{"compound": "(112̄0) CdZnSe₂ surface", "space_group": "R3m, rhombohedral", "system": "6.3 Å thin film", "method": "DFT-PBE", "mean distance to the nearest neighbour [Å]": 2.487, "distance between the film's outermost nuclei [Å]": 4.692, "shortest distance between two atoms [Å]": 2.415}
{"compound": "MgGeO₃", "space_group": "R32, rhombohedral", "method": "DFT (LDA)", "remark": "doubtful", "hole mass (harmonic mean over directions) [m_e]": 2.396}